Simulation summary

amorphous InGaZnO4 of low density (5.24 g/cm³), O atom (bonded to 2 In and 2 Zn; 3.19 Å from the defect) at an O vacancy (charge 0; the missing O was bonded to 2 In and 2 Zn; nearest metals In at 1.5 Å, Zn at 2.3 Å, In at 2.3 Å, Zn at 3.3 Å and Ga at 3.4 Å)
functional: LAK on r²SCAN geometries
remark: such values missed their lab check; a learned potential made the glass
¹⁷O NMR quadrupolar coupling parameter C_Q: -1.81 MHz